First-principles data

V4CrPt5 (space group P4/mmm) by r²SCAN -> product of resistivity and electron mean free path along the least favourable axis 21.3 ×10⁻¹⁶ Ω m²